With r2SCAN meta-GGA, we obtain for GaScSr in P4/nmm a hull distance of 8 meV per atom, a cohesive energy of the solid of 3.35 eV/atom and a volumetric mass density of 3.91 g/cm³.

Calculations on NaSi3BO8 in P-1 with HSE06 hybrid DFT yield a calculated minimum direct band gap of 7.28 eV and a calculated band gap including spin-orbit coupling of 7.17 eV.

Calculations on Ag2GaS4Sr in I-42m with r2SCAN meta-GGA yield a spectral extent of optical hyperbolicity of 0.00 eV and a mean interband ε″ (800–2500 nm) of 5.2.

Calculations on Au6MnPd3 in P-1 with r2SCAN meta-GGA yield a heat of formation of -0.18 eV/atom.

With r2SCAN+rVV10, we obtain for C13H14ClN in P21 a splitting of the top two valence bands of 0.06 eV.

Calculations on Al2IrLa in Cmcm with r2SCAN meta-GGA yield a C44 of 44.3 GPa, a C55 of 77.6 GPa and a C66 of 16.3 GPa.

Calculations on Rh12Sc3Ta in P4/mmm with r2SCAN meta-GGA yield a Sc 3d projected DOS at the Fermi level (states/eV per Sc atom) of 0.48, a Ta 5d projected DOS at the Fermi level (states/eV per Ta atom) of 0.50 and a Rh 4d projected DOS at the Fermi level (states/eV per Rh atom) of 0.78.

With r2SCAN meta-GGA, we obtain for AuGa4Zn in P222 a density of states at the Fermi energy of 0.31 per eV per atom.